Computed values

the step c-[CH(O)CH₂CH₂CHCHCH₂CH₂CH](ad) → cod(ad) + O(ad) on the (0001) facet of Ru (cod: 1,5-cyclooctadiene) was studied in rev-vdW-DF2, where its r(O···C) of the scissile bond in the transition structure equals 1.91 Å, its magnitude of the TS imaginary frequency with the slab atoms held fixed equals 432 cm^-1, its net charge on the adsorbate at the saddle point (Bader partitioning) equals -1.07 e and its ZPE correction to the forward barrier equals 0.01 eV.
cyclo[CH(O)CHCHCHCH]_ads → Cp_ads + O_ads on the (211) facet of Rh was studied in rev-vdW-DF2, where its r(O···C) of the scissile bond in the transition structure equals 1.89 Å, its magnitude of the TS imaginary frequency with the slab atoms held fixed equals 349 cm^-1, its net charge on the adsorbate at the saddle point (Bader partitioning) equals -0.67 e and its ZPE correction to the forward barrier equals -0.04 eV.